First-principles data

With r2SCAN on r2SCAN+rVV10 geometries, we obtain for a t-HfO$_2$ (110) slab in vacuum (P42/nmc, 6 cation layers) (indexed on a 3.6 × 3.6 × 5.2 Å cell, with 1 × (O added as a peroxide) on each face per 26 Å² cell) (remark: not checked against measurements; it may have no barrier to the lower form; the bare film was held to its symmetry; only metastable) a peroxide formation energy per added O, referenced to the clean slab and O$_2$ (negative = exothermic) of -0.124 eV. Calculations on a t-Hf$_{0.5}$Zr$_{0.5}$O$_2$ (001) slab in vacuum (P42/nmc, 2 cation layers) (indexed on a 3.6 × 3.6 × 5.2 Å cell, Hf and Zr in alternate planes, with 2 × (O replaced by 2 F) on each face per 26 Å² cell) with LDA on r2SCAN+rVV10 geometries (remark: not checked against measurements; the film left that phase as it relaxed, and what it became depends on the search; the bare film was held to its symmetry) yield a substitution energy per O replaced with 2 F, relative to the clean slab, with HF as reactant and H$_2$O as by-product (negative if exothermic) of -2.417 eV. With PBEsol on r2SCAN+rVV10 geometries, we obtain for a Pca2_1 ZrO$_2$ (001) slab in vacuum (6 cation layers) (polar axis c, with 1 × (3 O replaced by 2 N) on each face per 27 Å² cell, faces named by its polarization as cut) (remark: not checked against measurements; the film left that phase as it relaxed, and what it became depends on the search; rough, as the bare film leaves this phase) an E$_{sub}$ per 2 N replacing 3 O (bare film reference, NH$_3$ source, H$_2$O by-product, negative if favorable) of 4.680 eV.